Calculated properties

Formula; Case; Functional; Remark; Second-order elastic constant C44 [GPa]; Second-order elastic constant C55 [GPa]; Second-order elastic constant C66 [GPa]
polar orthorhombic (Pca21) HfO2 with uncompensated vacancies on 3.12% of the O sites; (111) film at -2% biaxial strain, Hf32O62 cell, single domain, axis 1 the long one and 3 along the polarization as counted from fluorite; DFT-LDA; not checked against measurements; 99; 111; 154
polar orthorhombic (Pca21) HfO2 with La on 6.25% of the cation sites and Nb on 6.25% of the cation sites; (001) film with εxx = εyy = +2% in the film plane, one quasirandom Hf28La2Nb2O64 supercell, monodomain, index 1 for the long axis, index 3 for the polarization direction relative to fluorite; DFT-LDA; not checked against measurements; 86; 75; 109
ZrO2:Be (Pca2₁, 3.12% cation-site substitution, 1.56% of O sites vacant for charge balance); stress-free, one Zr31BeO63 SQS, monodomain, 1 = long axis, 3 = polarization direction with fluorite as the nonpolar reference; DFT-LDA; not checked against measurements; 77; 68; 115
6.25 cat% La-doped polar orthorhombic ZrO2 (Pca21) with charge-compensating vacancies on 1.56% of the oxygen sites and dopants sequentially filling neighboring cation layers perpendicular to the c axis; zero stress, Zr30La2O63 supercell, single domain, axis 1 ∥ long axis, axis 3 ∥ P (fluorite reference); r²SCAN+rVV10; not checked against measurements; 80; 80; 111
HfO2:Ce (Pca2₁, Ce on 12.5% of cation sites); (111) film with εxx = εyy = -2% in the film plane, one quasirandom Hf28Ce4O64 supercell, monodomain, index 1 for the long axis, index 3 for the polarization direction relative to fluorite; r2SCAN meta-GGA; not checked against measurements; 90; 87; 127
HfO2:Si in the polar orthorhombic phase at 12.5% cation substitution, the dopants filling adjacent (100) cation planes in turn; zero stress, Hf28Si4O64 supercell, single domain, axis 1 ∥ long axis, axis 3 ∥ P (fluorite reference); DFT-LDA; not checked against measurements; 93; 82; 126
polar orthorhombic (Pca21) ZrO2 with La on 3.12% of the cation sites and Cl on 1.56% of the anion sites; stress-free, one quasi-random Zr31LaO63Cl cell, single domain, axis 1 the long one and 3 along the polarization as counted from fluorite; HSE06 hybrid DFT; not checked against measurements; 86; 75; 112
Hf0.5Zr0.5O2:Gd (Pca2₁, 6.25% cation-site substitution, 1.56% of O sites vacant for charge balance); (001) film with εxx = εyy = -1% in the film plane, one quasirandom Hf15Zr15Gd2O63 supercell, monodomain, index 1 for the long axis, index 3 for the polarization direction relative to fluorite; DFT-LDA; not checked against measurements; 86; 88; 127